[SevenNet-0 (machine-learned potential)] SrCaAu2Ga2 [P-3m1], -1.5% uniaxial strain along [1-100]: E(ε) − E(0) = 0.912 meV atom⁻¹, uniaxial stress (+ tensile, − compressive) = -0.812 GPa